First-principles data

* monoclinic Mn₂FePtNi₈ (Cm), biaxial ε_∥ = +1.6%, (100) plane: HISS theoretical bandgap 0.00 eV
* hexagonal EuGe₃ (P6₃/mmc): PBEsol+SOC magnetic moment per atom 1.67 Bohr magnetons per atom
* tetragonal ZrGeO₄ (P4/nbm), biaxial ε_∥ = -1%, (001) plane: r²SCAN+D3(BJ) (remark: doubtful) hole eff. mass (directional harmonic avg.) 2.063 m0
* Be8CoIrAl2 (P-4m2), at 1.5 GPa: r2SCAN meta-GGA (remark: doubtful) conduction-band effective mass 0.37 m0
* LaInSe3 (R3m): rev-vdW-DF2 conduction-band effective mass 0.26 m0
* trigonal W₂Re₂S₃Te₅ (P3m1): rVV10 DOS within ~0.4 eV of E_F 0.445 states/eV per atom, spin polarization near E_F 5.33 %, highest spin magnetic moment among all atomic sites 0.246 Bohr magnetons
* Ti5Ni4Pt (P4/mmm): r2SCAN meta-GGA formation energy per atom -0.45 eV/atom
* MnP-type MoAs (Pnma), +2% biaxial strain in the (001) plane: HSE06 hybrid DFT theoretical bandgap 0.00 eV
* CaLaRh4Ge4 (P4/mmm): DFT (PBEsol) lowest q = 0 optical phonon frequency ν_opt (minus sign if imaginary) 69.54 cm^-1
* In2ZnSnSe4 (I-42m): AM05 cell volume per atom 25.8 Å3/atom
* Y2ScZn6Al6 (Fmmm): r2SCAN meta-GGA cell volume per atom 17.8 Å3/atom
* monoclinic CaNi₂Sb₂ (C2/m): r²SCAN+rVV10 (remark: doubtful: it includes the strain energy of another functional's geometry) energy relative to the I4/mmm phase -12.33 meV/atom